DFT results

* Nb5TaP6 (P-6): MACE-MPA-0 (machine-learned potential) (remark: without LO-TO splitting) ω_max(Γ) 333 1/cm
* Ru3GaC (Pm-3m), lattice fixed to that of ZrRu3C: PET-OMat-S (machine-learned potential) (remark: without LO-TO splitting) ω_max(Γ) 443 1/cm